First-principles data

amorphous Ge31Se69 by r²SCAN with HSE06's shift (remark: a learned potential made the glass; this method failed a lab check: Tauc gap, between like materials) => computed Tauc bandgap Eg 1.56 eV
amorphous Ge18Te44Se38 by r²SCAN with HSE06's shift (remark: a learned potential made the glass; this method failed a lab check: Tauc gap, between like materials) => computed Tauc bandgap Eg 0.879 eV
non-crystalline Fe34Co23Si15B28 by DFT-r2SCAN (remark: a learned potential made the glass) => ρ 6.864 g/cm^3, mean coordination number 11.6, avg. bond length 2.377 Å, formation energy per atom -0.0698 eV/atom
non-crystalline Ge32Sb30S38 by r²SCAN with HSE06's shift (remark: a learned potential made the glass; this method failed a lab check: Tauc gap, between like materials) => computed Tauc bandgap Eg 0.649 eV
amorphous Ge20S40Se40 by r²SCAN+rVV10 (remark: a learned potential made the glass) => ρ 3.312 g/cm^3, modulus of elasticity in tension 11.9 GPa, mean coordination number 2.40, avg. bond length 2.277 Å, formation energy per atom -0.116 eV/atom
non-crystalline Al0.5Si0.38La0.12O1.426N0.176 by a learned potential => ρ 3.261 g/cm^3, atom density 77.29 atoms/nm³, average coordination number of the cations 4.531
a-W73Pd14Ta13 by DFT-r2SCAN (remark: a learned potential made the glass) => ρ 17.33 g/cm^3, mean coordination number 12.6, avg. bond length 2.876 Å, formation energy per atom 0.333 eV/atom
non-crystalline 80SiO2·20ZnO by r²SCAN+rVV10 (remark: a learned potential made the glass) => ρ 2.613 g/cm^3, modulus of elasticity in tension 58.4 GPa, average coordination number of the cations 3.92, avg. bond length 1.681 Å, formation energy per atom -2.74 eV/atom
amorphous Ga69Zr19In12 oxide by DFT-r2SCAN (remark: a learned potential made the glass) => static dielectric constant 14.7
non-crystalline 96.9SiO2·3.1La2O3 by r²SCAN+rVV10 (remark: a learned potential made the glass) => ρ 2.410 g/cm^3, modulus of elasticity in tension 63.8 GPa, average coordination number of the cations 4.06, avg. bond length 1.672 Å, formation energy per atom -3.01 eV/atom
non-crystalline Si59N15H26 (at.%, mass density 2.292 g cm⁻³) by r²SCAN+rVV10 (remark: a learned potential made the glass) => modulus of elasticity in tension 102 GPa, mean coordination number 3.80, avg. bond length 2.139 Å, formation energy per atom -0.104 eV/atom, hydrostatic stress (compression positive) 2.6 GPa
non-crystalline 40.7Al2O3·37.4SiO2·12.2La2O3·9.8Y2O3 by DFT-r2SCAN (remark: a learned potential made the glass) => formation energy per atom -3.264 eV/atom
non-crystalline As15Sb25Se60 by DFT-HSE06 (remark: a learned potential made the glass) => computed band gap excluding tail states 1.98 eV
amorphous Mo73N27 by DFT-r2SCAN (remark: a learned potential made the glass) => ρ 9.208 g/cm^3, mean coordination number 10.8, avg. bond length 2.689 Å, formation energy per atom -0.0461 eV/atom
amorphous Si63B37 oxynitride with 52% N by DFT-r2SCAN (remark: a learned potential made the glass) => static dielectric constant 5.30
non-crystalline 50.8Y2O3·41.3ZrO2·7.9Nb2O5 by r²SCAN with HSE06's shift (remark: a learned potential made the glass) => computed Tauc bandgap Eg 4.76 eV, refractive index n at λ = 633 nm 2.065